Calculations on gaseous Ti(C9H20N3)2Cl2 (C9H20N3 has SMILES CCN=C([N-]C(C)(C)C)N(C)C) (from the crystal with space group P21/c, 4 formula units per primitive cell, hypothetical packing copied from the Zr analogue, an ordered model of a disordered crystal) with r2SCAN on an unrelaxed geometry taken from a crystal yield a S = 1 − S = 0 energy difference of 194 kJ mol⁻¹.

Calculations on gaseous Ti(C15H39N4Si3)(NHtBu) (C15H39N4Si3 has SMILES C[Si](C)(C)[N-]CCN(CC[N-][Si](C)(C)C)CC[N-][Si](C)(C)C) (from the crystal with space group Cc, 2 formula units per primitive cell, hypothetical packing copied from the Zr analogue, an ordered model of a disordered crystal) with r2SCAN on an unrelaxed geometry taken from a crystal yield a S = 1 − S = 0 energy difference of 199 kJ mol⁻¹.